{"formula": "S-covered Al(110) at a coverage of 13.3 S atoms/nm², starting from the clean surface", "case": "reaction 1/2 S2(g) → S(surface), 0.90 nm² surface cell", "xc": "r²SCAN+rVV10", "remark": "this method missed its lab check; a rebuilt layer, which a real surface needn't reach", "mean reaction energy (from zero up to this coverage) [eV]": -2.69, "mean reaction energy (from 8.9 per nm² up to this coverage) [eV]": -2.69}
{"formula": "initially bare Si(100), with buckled dimers (p(2×2)), after adsorbing 10.2 F per nm²", "case": "reaction 1/2 F2(g) → F(surface), 1.18 nm² cell", "xc": "HSE06//r²SCAN+rVV10", "remark": "r2SCAN+rVV10 missed its lab check on metals; a rebuilt layer, which a real surface needn't reach", "mean reaction energy (from zero up to this coverage) [eV]": -4.54, "mean reaction energy (from 8.5 per nm² up to this coverage) [eV]": -4.06}
{"formula": "GaN(0001), with NH2 on three in four of the top Ga atoms and NH3 on the rest, after replacing 2.9 NH2 per nm² by F", "case": "reaction NH2(surface) + HF(g) → F(surface) + NH3(g), 1.05 nm² cell", "xc": "r²SCAN+rVV10", "remark": "not checked against measurements; the polar slab has an unscreened field", "mean reaction energy (from zero up to this coverage) [eV]": -1.14, "mean reaction energy (from 1.0 per nm² up to this coverage) [eV]": -1.07}
{"formula": "O-covered Cu(111) at a coverage of 27.3 O atoms/nm², starting from the clean surface", "case": "reaction O(g) → O(surface), 0.66 nm² surface cell", "xc": "rev-vdW-DF2//r²SCAN+rVV10", "remark": "r2SCAN+rVV10 missed its lab check; a rebuilt layer, which a real surface needn't reach; its electronic state is in doubt", "mean reaction energy (from zero up to this coverage) [eV]": -4.42}
{"formula": "previously bare (111) facet of bixbyite-phase In₂O₃ on which O atoms at an areal density of 0.6 nm⁻² have each been replaced with 2 Br", "case": "reaction O(surface) + Br2(g) → 2 Br(surface) + 1/2 O2(g), 1.78 nm² surface cell", "xc": "RPBE//r²SCAN+rVV10", "remark": "not checked against measurements", "mean reaction energy (from zero up to this coverage) [eV]": -1.12}
{"formula": "initially bare α-quartz SiO2(0001), closed by siloxane bridges, after replacing 0.7 O per nm² by 2 F each", "case": "reaction O(surface) + F2(g) → 2 F(surface) + 1/2 O2(g), 1.44 nm² cell", "xc": "r²SCAN+rVV10", "remark": "not checked against measurements", "mean reaction energy (from zero up to this coverage) [eV]": -4.96}
{"formula": "S-covered Ir(111) at a coverage of 3.9 S atoms/nm², starting from the clean surface", "case": "reaction H2S(g) → S(surface) + H2(g), 0.76 nm² surface cell", "xc": "r²SCAN+rVV10", "remark": "this method missed its lab check", "mean reaction energy (from zero up to this coverage) [eV]": -2.45}
{"formula": "4H-SiC(0001), with one H on each top Si atom, after adsorbing 24.4 O per nm²", "case": "reaction O(g) → O(surface), 0.98 nm² surface cell", "xc": "rev-vdW-DF2//r²SCAN+rVV10", "remark": "r2SCAN+rVV10 missed its lab check on metals; a rebuilt layer, which a real surface needn't reach; on the hexagonally stacked one of this polytype's two terraces", "mean reaction energy (from zero up to this coverage) [eV]": -6.66}
{"formula": "hydroxyl-terminated monoclinic HfO₂(001) with 7.6 bridging OH/nm², loaded with 7.6 HF/nm²", "case": "reaction HF(g) → HF(surface, split or whole), 1.05 nm² surface cell", "xc": "HSE06//r²SCAN+rVV10", "remark": "not checked against measurements; a rebuilt layer, which a real surface needn't reach", "mean reaction energy (from zero up to this coverage) [eV]": -1.18, "mean reaction energy (from 5.7 per nm² up to this coverage) [eV]": -0.90}
{"formula": "initially bare Si0.5Ge0.5(100), with buckled dimers (p(2×2)), after adsorbing 0.8 HCl per nm²", "case": "reaction HCl(g) → HCl(surface, split or whole), 1.23 nm² cell", "xc": "rev-vdW-DF2//r²SCAN+rVV10", "remark": "r2SCAN+rVV10 missed its lab check on metals; one random arrangement of the alloy", "mean reaction energy (from zero up to this coverage) [eV]": -2.09}
{"formula": "AlN(10-10), with one OH on each top Al and one H on each top N, after replacing 1.1 OH per nm² by F", "case": "reaction OH(surface) + HF(g) → F(surface) + H2O(g), 0.93 nm² surface cell", "xc": "RPBE//r²SCAN+rVV10", "remark": "not checked against measurements; the starting surface has a lower form", "mean reaction energy (from zero up to this coverage) [eV]": -0.51}
{"formula": "initially bare rutile TiO2(110), after adsorbing 7.8 HF per nm²", "case": "reaction HF(g) → HF(surface, split or whole), 1.15 nm² cell", "xc": "r²SCAN+rVV10", "remark": "not checked against measurements; a rebuilt layer, which a real surface needn't reach; sensitive to the slab's thickness", "mean reaction energy (from zero up to this coverage) [eV]": -1.28, "mean reaction energy (from 5.2 per nm² up to this coverage) [eV]": -0.76}
{"formula": "surface obtained from clean α-Al₂O₃(0001) by exchanging 5.1 O/nm² for 2 F apiece", "case": "reaction O(surface) + F2(g) → 2 F(surface) + 1/2 O2(g), 1.37 nm² surface cell", "xc": "rev-vdW-DF2//r²SCAN+rVV10", "remark": "not checked against measurements", "mean reaction energy (from zero up to this coverage) [eV]": -5.43}
{"formula": "N-covered Ru(0001) at a coverage of 11.9 N atoms/nm², starting from the clean surface", "case": "reaction 1/2 N2(g) → N(surface), 0.76 nm² surface cell", "xc": "r²SCAN+rVV10", "remark": "this method missed its lab check; a rebuilt layer, which a real surface needn't reach", "mean reaction energy (from zero up to this coverage) [eV]": -0.39, "mean reaction energy (from 7.9 per nm² up to this coverage) [eV]": 0.40}
{"formula": "InP(110) slab, initially bare, with Cl surface coverage of 5.4 atoms per square nanometre", "case": "reaction HCl(g) → Cl(surface) + 1/2 H2(g), 1.47 nm² surface cell", "xc": "RPBE//r²SCAN+rVV10", "remark": "r2SCAN+rVV10 missed its lab check on metals; a rebuilt layer, which a real surface needn't reach", "mean reaction energy (from zero up to this coverage) [eV]": -0.61}
{"formula": "initially bare (101̄0) surface of wurtzite ZnO, with 6.0 nm⁻² O each replaced by 2 Cl", "case": "reaction O(surface) + 2 HCl(g) → 2 Cl(surface) + H2O(g), 1.34 nm² surface cell", "xc": "r²SCAN+rVV10", "remark": "not checked against measurements", "mean reaction energy (from zero up to this coverage) [eV]": -2.35, "mean reaction energy (from 4.5 per nm² up to this coverage) [eV]": -2.26}
{"formula": "NiAl(110) slab, initially bare, with Cl surface coverage of 8.7 atoms per square nanometre", "case": "reaction 1/2 Cl2(g) → Cl(surface), 0.92 nm² surface cell", "xc": "r²SCAN+rVV10", "remark": "this method missed its lab check", "mean reaction energy (from zero up to this coverage) [eV]": -2.22, "mean reaction energy (from 4.3 per nm² up to this coverage) [eV]": -2.29}
{"formula": "OH-terminated MgO(111) (initial bridging hydroxyl density 13.1 nm⁻²) with 13.1 OH/nm² exchanged for Cl", "case": "reaction OH(surface) + 1/2 Cl2(g) → Cl(surface) + 1/2 O2(g) + 1/2 H2(g), 0.92 nm² surface cell", "xc": "rev-vdW-DF2//r²SCAN+rVV10", "remark": "not checked against measurements; a rebuilt layer, which a real surface needn't reach", "mean reaction energy (from zero up to this coverage) [eV]": 1.85}
{"formula": "initially bare Mo(110), after adsorbing 7.2 S per nm²", "case": "reaction 1/2 S2(g) → S(surface), 0.84 nm² cell", "xc": "r²SCAN+rVV10", "remark": "this method missed its lab check", "mean reaction energy (from zero up to this coverage) [eV]": -3.82, "mean reaction energy (from 4.8 per nm² up to this coverage) [eV]": -3.48}